First-principles data

harmonic transition-state theory on RPBE//rev-vdW-DF2 gives dissociation of adsorbed HI into H* and I* on Rh(111) at an I precoverage of 6.0 nm⁻² (slab area 1.01 × 10⁻¹⁴ cm² per cell) (remark: any barrier to entering the layer is left out; the saddle is mainly another motion than the bond's breaking) a log10 of the reactive uptake coefficient at 300 °C, excluding site blocking by the layer of -7.4.

optB88-vdW on rev-vdW-DF2 geometries predicts that an ordered monolayer of the carboxylic acid C11H5F17O2 (R-COOH → RCOO* + ½ H2, R = 1H,1H,2H,2H-perfluorodecyl) on pristine (0001) facet of Ru (surface density 2.65 molecules per nm², 1 in each cell) (remark: not checked against measurements; noisy by about 0.05 eV) has a Φ_bare of 5.33 eV.